HfRu₄Sn₃ intermetallic (space group I4/mmm); r²SCAN; lightness (L*) 75; CIE a* -1; CIELAB yellow-blue coordinate b* 2; colour coordinate C* (CIELAB) 2